Computed values

| formula | space group | functional | PBEsol-calculated K_Reuss at room temperature [GPa] |
|---|---|---|---|
| V3RuP4 | Cmce | PBEsol, Reuss's bound at 300 K | 185 |